First-principles data

HfZr4Zn5 [P4/mmm], (110) surface, 7.0 Å film | optB88-vdW (remark: doubtful: it includes the strain energy of another functional's geometry) | surface energy γ: 1.75 J/m^2
BaIr8P4 [P-1, No. 2], As_P, sublattice concentration 1/8 | TM (remark: doubtful: it includes the strain energy of another functional's geometry) | ΔE_sub: 0.90 eV
D019 MoCo3 [P6_3/mmc, No. 194], Nb_Co, sublattice concentration 1/18 | DFT (r2SCAN) | length of lattice vector a: 5.112 angstrom | unit-cell edge length c: 4.148 angstrom | doped-site bond distance d_avg, averaged over the 12 nearest neighbours: 2.616 angstrom | ΔV_atom/V_atom: 3.342 %
NdIrP [I4_1md, No. 109] | hybrid DFT (HSE06) | calculated band gap: 0.00 eV
Ba2Bi2Se5 [P-3m1, No. 164], neutral Bi_Se (next to 6 Ba), relative to the pure elements, supercell of 36 atoms | rev-vdW-DF2 (remark: doubtful: it includes the strain energy of another functional's geometry) | E_f: 3.65 eV
D019 Fe3Sn [P63/mmc], Zn substituting for Fe, 1 in 18 | DFT (PBEsol) | ΔE_sub: 0.46 eV
Ag5Cu [Amm2, No. 38], (010) surface, film 5.6 angstroms in thickness | DFT (PBEsol) | surface energy γ: 1.21 J/m^2
BaBr2F8 [I-4, No. 82], neutral V_F (site 1 of 4), 44 atoms per supercell | DFT (PBEsol) | total spin magnetic moment of the cell: 1 Bohr magnetons | max. atomic spin moment m_s: 0.301 Bohr magnetons
Hf2Nb2CN2 [Imm2, No. 44], (100) surface, film 6.6 angstroms in thickness | DFT (r2SCAN) | mean distance to the closest neighbouring atom: 2.146 angstrom | height difference between the highest and lowest nuclei in the film: 4.860 angstrom | shortest interatomic distance d_min: 2.034 angstrom
Sc5SiSeS4 [C2/m] | vdW-DF2 (remark: doubtful: it includes the strain energy of another functional's geometry) | alloy formation enthalpy from the C2/m parent compounds Sc5SiSe5 and Sc5SiS5: -1.183 meV/atom
VAgGa [P4/nmm, No. 129], Ta_V, sublattice concentration 1/8 | optPBE-vdW | near-Fermi-level density of states (DOS, window half-width ≈ 0.4 eV): 0.528 states/eV per atom
LaYCu2O4 [P-3m1, No. 164] | DFT (r2SCAN) | cell volume per atom: 16.7 Å³ per atom
Na2NiO2 [Immm, No. 71], Al_Ni, (100) biaxial strain ε_∥ = -0.5% (ordered-cell indexing), 14.3% Al | DFT (PBEsol) | calculated largest gap near E_F: 0.511 eV | calculated occupied-unoccupied gap: 0.000 eV
HfN [P-62m, No. 189] | AM05 | near-Fermi-level density of states (DOS, window half-width ≈ 0.4 eV): 0.520 states/eV per atom
ZnBr2 [P4_2/nmc, No. 137], Cu_Zn, sublattice concentration 1/8 | r2SCAN+D4 | total spin magnetic moment of the cell: 1 Bohr magnetons | max. atomic spin moment m_s: 0.461 Bohr magnetons
rock-salt GaP [Fm-3m], (001) surface, 10.2 Å film | DFT (PBEsol) | near-Fermi-level density of states (DOS, window half-width ≈ 0.2 eV): 0.500 states/eV per atom
Mg8PdAu2 [Immm, No. 71], (001) surface, film 18.7 angstroms in thickness | HSEsol | work function: 3.88 eV
Pd2InSb [P-6m2], Bi substituting for Sb, 1 in 8 | TPSS (remark: doubtful: it includes the strain energy of another functional's geometry) | ΔE_sub: 0.36 eV
Sc3Ir2Zn [P4/mmm, No. 123] | vdW-DF2 | near-Fermi-level density of states (DOS, window half-width ≈ 0.4 eV): 0.527 states/eV per atom
WMo3C4 [Pmn2_1, No. 31], (100) surface, film 5.8 angstroms in thickness | DFT (r2SCAN) | mean distance to the closest neighbouring atom: 2.086 angstrom | height difference between the highest and lowest nuclei in the film: 4.168 angstrom | shortest interatomic distance d_min: 2.023 angstrom
HfZr3Se4H8 [R3m, No. 160] | PET-OMAD-S (machine-learned potential) | G_H: 91.67 GPa | E_Hill: 222.6 GPa | elastic tensor component C11: 268.6 GPa | elastic tensor component C12: 67.25 GPa | elastic tensor component C13: 55.98 GPa | elastic tensor component C33: 272.7 GPa
Ca4AlSn3 [I4/mcm, No. 140], (101) surface, film 13.3 angstroms in thickness | DFT (r2SCAN) | near-Fermi-level density of states (DOS, window half-width ≈ 0.2 eV): 0.271 states/eV per atom
MgCdPt4Ga2 [Cmmm, No. 65] | DFT-LDA | near-Fermi-level density of states (DOS, window half-width ≈ 0.4 eV): 0.289 states/eV per atom
MgSnO2 [Ama2, No. 40] | hybrid DFT (HSE06) | calculated band gap: 3.03 eV
BaSbAs [P3m1, No. 156], (11-20) surface, film 14.4 angstroms in thickness | DFT-LDA | work function: 3.69 eV
BaAuAl6 [P4/mmm], neutral Au-on-Al antisite (5-fold site), 32-atom cell | DFT (r2SCAN) | mean radial displacement of the defect's first coordination shell (positive outward): -0.069 angstrom | maximum atomic displacement in the host lattice: 0.097 angstrom
BaCaHgBi2 [Cmc21] | DFT (PBEsol) | length of lattice vector a: 4.839 angstrom | lattice constant b: 18.53 angstrom | unit-cell edge length c: 7.435 angstrom | ρ_calc: 7.929 g/cm3 | mean distance to the closest neighbouring atom: 3.110 angstrom | shortest interatomic distance d_min: 2.936 angstrom
BaGa [I4/mmm, No. 139], (100) surface, film 7.3 angstroms in thickness | r2SCAN+D4+SOC | near-Fermi-level density of states (DOS, window half-width ≈ 0.2 eV): 0.967 states/eV per atom
PdNi4, (110) film, about 9 Å thick ({100} on the underlying cubic axes) | DFT (PBEsol) | net spin moment: 0.63 μ_B/atom
K6AsBi [P-6m2, No. 187] | MACE-MPA-0 (machine-learned potential) | cell volume per atom: 41.8 Å³ per atom
Co4CuSe8 [F-43m], (001) surface, 14.6 Å film | MACE-MPA-0 (machine-learned potential) | surface energy γ: 0.43 J/m^2
Ba2Au [Fd-3m] | hybrid DFT (HSE06) (remark: doubtful: it includes the strain energy of another functional's geometry) | formation enthalpy: -0.50 eV per atom